formula & functional & remark & result \\
\hline
P4mm PbTiO3(100) on Fd-3m C(100) & r²SCAN+rVV10 with HSE06 band edges & - & valence band discontinuity ΔEv (positive if higher in the film) -0.99 eV; conduction band discontinuity ΔEc (positive if higher in the film) -3.45 eV \\
Pbca ZnAs(100) on Pnna GeAsSe(001) & r²SCAN+rVV10 with HSE06 band edges & - & valence band discontinuity ΔEv (positive if higher in the film) 0.91 eV; conduction band discontinuity ΔEc (positive if higher in the film) -0.39 eV \\
P63/mmc WSe2(0001) on R-3m Bi2Te3(0001) & r²SCAN+rVV10 with HSE06 band edges & - & valence band discontinuity ΔEv (positive if higher in the film) 0.15 eV; conduction band discontinuity ΔEc (positive if higher in the film) 1.46 eV \\
P-4m2 Ga2AsP(001) [zincblende (100)] on Cmc2_1 Bi2GeO5(100) & r²SCAN+rVV10 with HSE06 band edges & this method missed its lab check & valence band discontinuity ΔEv (positive if higher in the film) 2.53 eV; conduction band discontinuity ΔEc (positive if higher in the film) 0.86 eV \\
R-3m Bi2Te3(0001) on Pm-3m SrTiO3(110) & r²SCAN+rVV10 with HSE06 band edges & - & valence band discontinuity ΔEv (positive if higher in the film) 1.83 eV; conduction band discontinuity ΔEc (positive if higher in the film) -1.42 eV \\
I-42d CdSiAs2(110) on I4mm Pb2ZrTiO6(100) [perovskite (110)] & r²SCAN+rVV10 with HSE06 band edges & - & valence band discontinuity ΔEv (positive if higher in the film) 1.78 eV; conduction band discontinuity ΔEc (positive if higher in the film) 0.12 eV \\
R-3m Bi2Te3(0001) on P4_2/mnm TiO2(100) & r²SCAN+rVV10 with HSE06 band edges & - & valence band discontinuity ΔEv (positive if higher in the film) 2.75 eV; conduction band discontinuity ΔEc (positive if higher in the film) -0.54 eV \\
P4_2/mnm RuIn3(101) on Pm-3m Ca3BiN(110) & r²SCAN+rVV10 with HSE06 band edges & this method missed its lab check & valence band discontinuity ΔEv (positive if higher in the film) -0.24 eV \\
P-4m2 AlInP2(001) [zincblende (100)] on I-42d ZnGeAs2(100), fit 3 & r²SCAN+rVV10 & not checked against measurements & valence band discontinuity ΔEv (positive if higher in the film) -0.69 eV; conduction band discontinuity ΔEc (positive if higher in the film) 0.51 eV \\
Fm-3m Na2O(111) on R3m GeTe(11-20) & r²SCAN+rVV10 with HSE06 band edges & this method missed its lab check & valence band discontinuity ΔEv (positive if higher in the film) -0.50 eV \\
P4_2/nmc ZrO2(100) on P-4m2 InGaSb2(100) [zincblende (110)] & r²SCAN+rVV10 with HSE06 band edges & - & valence band discontinuity ΔEv (positive if higher in the film) -3.87 eV; conduction band discontinuity ΔEc (positive if higher in the film) 1.74 eV \\
R-3m Bi2Te3(0001) on Pmc21 AlGaN2(100) [wurtzite (11-20)] & r²SCAN+rVV10 with HSE06 band edges & - & valence band discontinuity ΔEv (positive if higher in the film) 0.91 eV; conduction band discontinuity ΔEc (positive if higher in the film) -3.39 eV \\
P-4m2 InGaAs2(001) [zincblende (100)] on I-42d ZnGeAs2(100), coincidence cell 3 & r²SCAN+rVV10 & not checked against measurements & valence band discontinuity ΔEv (positive if higher in the film) -0.06 eV; conduction band discontinuity ΔEc (positive if higher in the film) -0.41 eV \\
Pnnm FeSe2(001) on C2/c Nb2O5(100) & r²SCAN+rVV10 with HSE06 band edges & - & valence band discontinuity ΔEv (positive if higher in the film) 2.86 eV; conduction band discontinuity ΔEc (positive if higher in the film) 0.32 eV \\
F-43m SiGe(110) on I-42d ZnSiAs2(110) & r²SCAN+rVV10 with dielectric-dependent hybrid r²SCAN band edges & not checked against measurements & valence band discontinuity ΔEv (positive if higher in the film) 0.52 eV; conduction band discontinuity ΔEc (positive if higher in the film) -0.24 eV \\
Pnma Ca2GeO4(101) on R-3 CrGeTe3(0001) & r²SCAN+rVV10 with HSE06 band edges & - & valence band discontinuity ΔEv (positive if higher in the film) -0.97 eV; conduction band discontinuity ΔEc (positive if higher in the film) 3.93 eV \\